Simulation summary

Ba2ReH7 (Cm), -1.6% biaxial strain in the (001) plane; r²SCAN (remark: without LO-TO splitting); top zone-centre optical mode 2022 cm⁻¹
Ba$_{3}$HfO$_{9}$SnZr (P3m1, no. 156); GGA-PBEsol; G$_{H}$ 98.10 GPa; VRH Young's modulus 244.9 GPa; C11 289.8 GPa; C12 95.21 GPa; C13 101.9 GPa
S$_{2}$Se$_{2}$SnTi (P$\bar{3}$m1, no. 164); HSE06+D3(BJ); frequency of the lowest Γ-point optical mode (negative values denote imaginary frequencies) 32.91 cm⁻¹
BrHIK (Pm, no. 6); LDA; theoretical bandgap energy 3.60 eV
As$_{3}$In$_{5}$P$_{2}$ (I$\bar{4}$m2, no. 119); PET-OMat-S (machine-learned potential); bulk modulus K 52 GPa
Br$_{2}$O$_{2}$SmY (Imma, no. 74), +1% biaxial strain in the (001) plane; rVV10; total magnetic moment per atom 0.83 Bohr magnetons per atom
Zn6SeSTe4 (I222), -2.4% biaxial strain in the (010) plane, other dimensions held; PET-OMat-S+D3(BJ) (machine-learned potential); frequency of the lowest Γ-point optical mode (negative values denote imaginary frequencies) 49.45 cm⁻¹
AgTi (Pmma, no. 51); optB86b-vdW; density of states within about 0.2 eV of the Fermi energy 0.979 states/eV per atom; mean Fermi velocity ⟨v$_{F}$⟩ 2.949 10⁵ m/s; spin polarisation in the vicinity of the Fermi level 4.67 %; maximum spin magnetic moment on a single atom 0.837 μ_B
BrF$_{3}$PdRbTl (Pm, no. 6), -2% biaxial strain in the (001) plane; GGA-PBEsol; mean atomic volume 21.6 Å^3/atom
Be$_{5}$CdS$_{5}$Se (P3m1, no. 156); r2SCAN-L; effective mass of electrons 0.88 mₑ
Cd$_{4}$SSe$_{2}$Te (Pm, no. 6); TM; E$_{f}$ -0.47 eV per atom
Rb2Mg2PSb (P4mm); TPSS; mean atomic volume 31.1 Å^3/atom
KAg2SbSe4 (I-42m), -0.5% biaxial strain in the (100) plane; MACE-MPA-0 (machine-learned potential); frequency of the lowest Γ-point optical mode (negative values denote imaginary frequencies) 24.82 cm⁻¹
Ta$_{2}$V$_{5}$ (I4/mmm, no. 139); r²SCAN; density of states within about 0.2 eV of the Fermi energy 1.477 states/eV per atom
H$_{2}$I$_{5}$In (P1, no. 1); vdW-DF3-opt1; theoretical bandgap energy 2.15 eV
CaRb$_{2}$Se$_{4}$Th (P2/m, no. 10); HSE06; theoretical bandgap energy 2.80 eV